Compound & Space group & Case & Theory & Remark & Vertical emission energy for radiative hole capture at charge state -2 [eV] \\
\hline
monoclinic HfO$_{2}$ & P2$_{1}$/c & defect pair of a La substitutional on Hf and an O-site vacancy (LaHf–VO), on the O site with 3 Hf neighbours at a mean 2.08 Å, net spin 0 μB at charge -1 and 1 μB at charge -2 & DFT-r2SCAN & one charge would lose its carrier to a band; the host also self-traps holes; such energies were too low in their lab check & 3.89 \\